Computed values

## ScPO4 (I-4), Pb atom occupying a Sc lattice site, substituted fraction x = 1/4
DFT (PBEsol) results
remark: doubtful: it includes the strain energy of another functional's geometry
substitution energy: 7.72 eV

## tantalum sulfide TaS2, Sb atom occupying a Ta lattice site in a sheet, substituted fraction x = 1/12
DFT (PBEsol) results
remark: doubtful
substitution energy: 3.15 eV

## titanium tantalum silicide TiTaSi2 (Immm), Hf atom occupying a Ti lattice site, substituted fraction x = 1/8
MACE-MPA-0 (machine-learned potential) results
substitution energy: 0.31 eV

## zinc-blende InAs (F-43m), P substituting for As, 1 in 16
DFT-LDA results
remark: doubtful: it includes the strain energy of another functional's geometry
substitution energy: -0.01 eV

## Hg2STe (R3m), I atom occupying a Te lattice site, substituted fraction x = 1/7
DFT (PBE) results
substitution energy: -0.41 eV

## rock salt SrSe (Fm-3m), As atom occupying a Se lattice site, substituted fraction x = 1/16
r2SCAN meta-GGA results
substitution energy: 3.28 eV

## RuPtAl2 intermetallic (Fm-3m), Cu atom occupying a Pt lattice site, substituted fraction x = 1/8
DFT (PBEsol) results
substitution energy: 1.96 eV

## GaAlNAs (R3m), Sn substituting for Al, 1 in 7
WC results
remark: doubtful: it includes the strain energy of another functional's geometry
substitution energy: 0.67 eV

## potassium gold antimonide K3Au3Sb2 (R-3m), Zn atom occupying an Au lattice site, substituted fraction x = 1/12
DFT-LDA results
remark: doubtful: it includes the strain energy of another functional's geometry
substitution energy: 0.54 eV

## TiSn3S7Se (Cm), In atom occupying a Sn lattice site (next to 6 S), substituted fraction x = 1/6
DFT-LDA results
remark: doubtful: it includes the strain energy of another functional's geometry
substitution energy: 0.47 eV

## KNaTiF6 (F-43m), Rb substituting for K, 1 in 4
PET-OMat-S (machine-learned potential) results
substitution energy: 0.01 eV

## alpha-Si3N4 (P31c), C substituting for N (site 4 of 4), 1 in 16
DFT (PBE) results
remark: doubtful: it includes the strain energy of another functional's geometry
substitution energy: 3.93 eV

## 6H-ZnS, Cu atom occupying a Zn lattice site (site 2 of 3), substituted fraction x = 1/18
DFT (PBEsol) results
substitution energy: 1.67 eV

## K2SbNbO6 (Pmm2), Na atom occupying a K lattice site, substituted fraction x = 1/8
PET-OMAD-S (machine-learned potential) results
substitution energy: 0.28 eV

## NbCo2 (Fd-3m), V substituting for Nb, 1 in 8
PET-OMat-S (machine-learned potential) results
substitution energy: 0.25 eV

## tungsten molybdenum silicide W2MoSi6 (C2/m), As atom occupying a Si lattice site (next to 3 Mo, 5 Si and 2 W), substituted fraction x = 1/18
PET-MAD-S 1.6 (machine-learned potential) results
substitution energy: 0.96 eV

## TiSn2SSe5 (P3m1), Cl atom occupying a Se lattice site (site 5 of 5), substituted fraction x = 1/20
r2SCAN+rVV10 results
remark: doubtful: it includes the strain energy of another functional's geometry
substitution energy: -0.68 eV

## zinc oxide ZnO (P42/mnm), F atom occupying an O lattice site, substituted fraction x = 1/16
r2SCAN meta-GGA results
remark: doubtful: it includes the strain energy of another functional's geometry
substitution energy: 0.19 eV

## gallium aluminum oxide GaAl3O6 (R3), Cl atom occupying an O lattice site (site 1 of 2), substituted fraction x = 1/24
SevenNet-l3i5 (machine-learned potential) results
substitution energy: 5.48 eV

## SnSi2CGe2 (P3m1), Al atom occupying a Sn lattice site, substituted fraction x = 1/4
DFT-LDA results
remark: doubtful
substitution energy: -0.77 eV

## dyscrasite (Ag3Sb) (Pmm2), Mg atom occupying an Ag lattice site (site 3 of 3), substituted fraction x = 1/24
PET-OMAD-S (machine-learned potential) results
substitution energy: -0.67 eV

## molybdenum vanadium sulfide Mo3VS8 (Pmm2), Re atom occupying a Mo lattice site (site 1 of 3), substituted fraction x = 1/6
PBE+D3(BJ) results
substitution energy: 1.13 eV

## Ag5CuSn2 (Pm), In substituting for Sn (site 2 of 2), 1 in 8
DFT (PBEsol) results
substitution energy: -0.16 eV

## Si4CGe3 (R3m), Co atom occupying a Si lattice site (next to 1 C), substituted fraction x = 1/16
revTPSS results
remark: doubtful: it includes the strain energy of another functional's geometry
substitution energy: 1.34 eV